Calculated properties

HSE06 run on low quartz (SiO2), oxygen divacancy (V_O–V_O), spin state with total moment 0 μB for defect charge +2 and 1 μB for defect charge +1 (remark: one charge is never the lowest (negative U); an unsure charge correction; such values missed their lab check) finished: relaxation energy (charge +2, from the geometry of charge +1) = 1.65 eV, Huang Rhys factor (charge +2, from the geometry of charge +1) = 44, effective phonon energy (charge +2, along the +2/+1 configuration coordinate) = 32 meV, relaxation energy (charge +1, from the geometry of charge +2) = 1.78 eV, Huang Rhys factor (charge +1, from the geometry of charge +2) = 37, effective phonon energy (charge +1, along the +2/+1 configuration coordinate) = 42 meV
HISS run on B4 ZnO, molybdenum at the zinc position (Mo_Zn), spin state with total moment 0 μB for defect charge +4 and 1 μB for defect charge +3 (remark: an unsure charge correction; such values missed their lab check) finished: relaxation energy (charge +4, from the geometry of charge +3) = 1.17 eV, Huang Rhys factor (charge +4, from the geometry of charge +3) = 39, effective phonon energy (charge +4, along the +4/+3 configuration coordinate) = 27 meV, relaxation energy (charge +3, from the geometry of charge +4) = 1.29 eV, Huang Rhys factor (charge +3, from the geometry of charge +4) = 43, effective phonon energy (charge +3, along the +4/+3 configuration coordinate) = 27 meV
HISS run on 4H-SiC, defect pair of a silicon monovacancy and boron at the carbon position (V_Si–B_C), Si_h–C_k site pair, total magnetization 0 μ_B (q = +3) and 1 μ_B (q = +2) (remark: it has rearranged away from the named sites; the spin is unsure; may be a broken-symmetry spin state; one charge is never the lowest (negative U); such values missed their lab check) finished: relaxation energy (charge +3, from the geometry of charge +2) = 0.48 eV, Huang Rhys factor (charge +3, from the geometry of charge +2) = 7.3, effective phonon energy (charge +3, along the +3/+2 configuration coordinate) = 59 meV, relaxation energy (charge +2, from the geometry of charge +3) = 0.42 eV, Huang Rhys factor (charge +2, from the geometry of charge +3) = 6.5, effective phonon energy (charge +2, along the +3/+2 configuration coordinate) = 57 meV
DD-r2SCAN run on HfZrO4 [Pc], antimony at the hafnium position (Sb_Hf), total magnetization (μB): 1 for q = -2, 0 for q = -3, metastable minimum for q = -2 (remark: one charge is never the lowest (negative U); the same atoms are lower as another defect; such values missed their lab check) finished: relaxation energy (charge -2, from the geometry of charge -3) = 0.97 eV, Huang Rhys factor (charge -2, from the geometry of charge -3) = 44, effective phonon energy (charge -2, along the -2/-3 configuration coordinate) = 17 meV, relaxation energy (charge -3, from the geometry of charge -2) = 1.27 eV, Huang Rhys factor (charge -3, from the geometry of charge -2) = 50, effective phonon energy (charge -3, along the -2/-3 configuration coordinate) = 21 meV